{"compound": "triclinic Sc2BiSbTe6", "space_group": "P1", "system": "Y at the Sc position (Y_Sc) (site 2 of 2), 1 out of 6", "method": "DFT-LDA", "remark": "doubtful: it includes the strain energy of another functional's geometry", "substitutional energy [eV]": -0.39}
{"compound": "triclinic CoPd2GeSb7", "space_group": "P1", "method": "GGA-PBEsol", "cell volume per atom [Å³ per atom]": 22.3}
{"compound": "rhombohedral barium titanate", "system": "Cd at the Ti position (Cd_Ti), 1 out of 7", "method": "rMS-RPBEl", "remark": "doubtful: it includes the strain energy of another functional's geometry", "substitutional energy [eV]": 9.37}
{"compound": "Ruddlesden-Popper Sr2TiO4", "space_group": "I4/mmm", "system": "As substituting for O (next to 1 Ti), 1 in 20", "method": "GGA-PBEsol", "M_tot per cell [μ_B]": 1, "highest spin magnetic moment among all atomic sites [μ_B]": 0.417}
{"compound": "rhombohedral TiMo2Si2C5", "space_group": "R3m", "system": "neutral Ti monovacancy (V_Ti), 40-atom simulation cell", "method": "GAM", "D(E) averaged from about 0.4 eV below to about 0.4 eV above EF [states/eV per atom]": 0.380}
{"compound": "rhombohedral Cr2Pd2C", "space_group": "R-3m", "method": "HSE06 hybrid DFT", "remark": "doubtful: it includes the strain energy of another functional's geometry", "E_form [eV atom⁻¹]": 0.37}
{"compound": "cubic K2NaCoN6O12", "space_group": "Fm-3", "system": "neutral interstitial H atom (H_i), 44-atom simulation cell", "method": "DFT-LDA", "M_tot per cell [μ_B]": 1, "highest spin magnetic moment among all atomic sites [μ_B]": 0.421}
{"compound": "monoclinic MgZr3Ir2NiAlGa", "space_group": "Pm", "method": "optB88-vdW", "remark": "doubtful: it includes the strain energy of another functional's geometry", "energy of mixing ΔE_mix (reference states: MgZr3Ir2NiAl2 and MgZr3Ir2NiGa2, both in space group Amm2) [meV per atom]": -0.314}
{"compound": "Cu2TiTe3", "system": "2D sheet", "method": "GGA-PBEsol", "workfunction [eV]": 4.30}
{"compound": "hexagonal molybdenum monoarsenide (MoAs)", "space_group": "P-6m2", "method": "HSE06 hybrid DFT", "D(E) averaged from about 0.4 eV below to about 0.4 eV above EF [states/eV per atom]": 0.345}
{"compound": "hexagonal Ti2IrAl3", "space_group": "P6_3/mmc", "method": "r2SCAN meta-GGA", "D(E) averaged from about 0.4 eV below to about 0.4 eV above EF [states/eV per atom]": 0.590, "spin polarization near the Fermi level [%]": 15.18, "highest spin magnetic moment among all atomic sites [μ_B]": 1.018}
{"compound": "orthorhombic FrRb4H5", "space_group": "Immm", "method": "r2SCAN meta-GGA", "electron effective mass m* [m_e]": 0.56}
{"compound": "monoclinic germanium ditelluride (GeTe2)", "space_group": "C2/c", "system": "(001) face, film 11.5 angstroms in thickness", "method": "r2SCAN meta-GGA", "⟨dNN⟩ [Å]": 2.605, "slab thickness d between the centres of the outermost atoms [Å]": 9.576, "shortest interatomic distance d_min [Å]": 2.573}
{"compound": "tetragonal Ca5ZnIn4", "space_group": "P4/mmm", "method": "PET-OMat-S (machine-learned potential)", "remark": "doubtful: it relaxed to a cell whose proportions differ from the given one's by over 8%", "Voigt–Reuss–Hill shear modulus [GPa]": 17.82, "VRH-averaged elastic modulus E [GPa]": 45.19, "c11 [GPa]": 50.19, "c12 [GPa]": 12.42, "c13 [GPa]": 33.54, "c33 [GPa]": 46.78}
{"compound": "orthorhombic barium peroxide (BaO2)", "space_group": "Pnma", "method": "DD-RSH-CAM", "median optical transition energy E_med [eV]": 13.16}
{"compound": "orthorhombic bismuth manganite (BiMnO3)", "space_group": "Pnma", "system": "(001) face, film 5.4 angstroms in thickness", "method": "GGA-PBEsol", "net magnetic moment μ [Bohr magnetons per atom]": 0.80}
{"compound": "orthorhombic SrPb2F6(001) surface", "space_group": "Immm", "system": "film 12.4 angstroms in thickness", "method": "GGA-PBEsol", "conduction band minimum below the vacuum level [eV]": 2.13}
{"compound": "orthorhombic Pd4Ag(010) surface", "space_group": "Immm", "system": "film 7.8 angstroms in thickness", "method": "GGA-PBEsol", "D(E) averaged from about 0.2 eV below to about 0.2 eV above EF [states/eV per atom]": 1.733}
{"compound": "orthorhombic copper germanium telluride (Cu2GeTe3)", "space_group": "Imm2", "system": "(010) face, film 12.6 angstroms in thickness", "method": "HSE06 hybrid DFT", "remark": "doubtful: it includes the strain energy of another functional's geometry", "surface energy [J/m^2]": 0.25}
{"compound": "RuIrO4", "space_group": "Cmmm", "system": "F substituting for O (next to 2 Ir and 1 Ru), 1 in 16", "method": "GGA-PBEsol", "substitutional energy [eV]": 0.28}
{"compound": "monoclinic YFeF6", "space_group": "C2/m", "system": "2D sheet, 2-layer-thick film", "method": "r2SCAN+rVV10", "conduction band minimum below the vacuum level [eV]": 6.38}
{"compound": "Zr6AlC4", "space_group": "P21/m", "system": "Cd substituting for Al, 1 in 4", "method": "HSE06 hybrid DFT", "substitutional energy [eV]": 1.11}
{"compound": "tetragonal Sn2TiO4", "space_group": "P4_2/mbc", "system": "Te at the Ti position (Te_Ti), 1 out of 4", "method": "GGA-PBEsol", "a [Å]": 8.518, "c-axis lattice parameter [Å]": 6.138, "⟨dNN⟩ (dopant site, 6-fold coordination) [Å]": 2.175, "relative variation of the volume per atom [%]": 4.743}
{"compound": "Ti2CoNi", "space_group": "Amm2", "method": "r2SCAN+rVV10", "E_form [eV atom⁻¹]": -0.34}
{"compound": "orthorhombic Cs3ReO4", "space_group": "Imm2", "method": "GGA-PBEsol", "a [Å]": 6.494, "unit cell dimension b [Å]": 9.416, "c-axis lattice parameter [Å]": 6.329}
{"compound": "hexagonal Mn5Co(10-10) surface", "space_group": "P-62m", "system": "film 14.7 angstroms in thickness", "method": "vdW-DF3-opt2", "D(E) averaged from about 0.2 eV below to about 0.2 eV above EF [states/eV per atom]": 1.341}
{"compound": "PbGe2Br6", "system": "neutral Br monovacancy (V_Br) (next to 2 Ge and 1 Pb) in a sheet, 27-atom simulation cell", "method": "HISS", "conduction band minimum below the vacuum level [eV]": 4.57}
{"compound": "rhombohedral InAu2Sb(11-20) surface", "space_group": "R-3m", "system": "film 4.2 angstroms in thickness", "method": "HISS", "remark": "doubtful", "D(E) averaged from about 0.2 eV below to about 0.2 eV above EF [states/eV per atom]": 0.203}
{"compound": "orthorhombic Rb2PdP2", "space_group": "Cmcm", "system": "neutral P antisite on the Pd site (P_Pd), 30-site supercell, all Δμ = 0 relative to the elemental phases", "method": "HSE06 hybrid DFT", "formation energy E_f [eV]": 2.51}
{"compound": "W3ReSe8", "space_group": "Imm2", "system": "S substituting for Se (site 4 of 4), 1 in 16", "method": "r2SCAN meta-GGA", "D(E) averaged from about 0.4 eV below to about 0.4 eV above EF [states/eV per atom]": 0.168}
{"compound": "tetragonal NbAu2", "space_group": "I4/mmm", "method": "r2SCAN+SOC", "remark": "doubtful", "D(E) averaged from about 0.2 eV below to about 0.2 eV above EF [states/eV per atom]": 0.578, "average Fermi velocity [10⁵ m/s]": 6.967}
{"compound": "Ca2AgSi3", "space_group": "Fmmm", "system": "Pd substituting for Ag, 1 in 4", "method": "r2SCAN meta-GGA", "substitutional energy [eV]": -1.36}